DFT results

According to r²SCAN, an In dangling bond (backed by two As and two O) with added H near the interface of Al2O3 on In-terminated InAs(001) (1.0 Å below interface 1 on the InAs side, top Al2O3/cation-terminated InAs(001) interface) (remark: one site in one model; shallow levels aren't counted; a lower structure may be missing; a form with H as a separate proton is probably lower) has a stable charge state q for E_F anywhere in the InAs band gap of 0.00 e.